Computed values

Formula  System  Functional  Remark  Energy of the conduction valley at Γ relative to the band edge (undoped host) [eV]  Change on doping in the energy of the conduction valley at Γ relative to the band edge [eV]  Energy of the conduction valley at 0.94 of the way from Γ to M relative to the band edge (undoped host) [eV]  Change on doping in the energy of the conduction valley at 0.94 of the way from Γ to M relative to the band edge [eV]
GaAlAs2 (P-4m2) containing 1.4×10²¹ Mg atoms/cm³ in place of 12.5% of the Al atoms  ordered alloy, periodic dopants in charge state q = 0, undoped lattice parameters from r2SCAN, w/o SOC  LAK on r2SCAN geometries  not checked against measurements  0.142  -0.022  0.247  0.027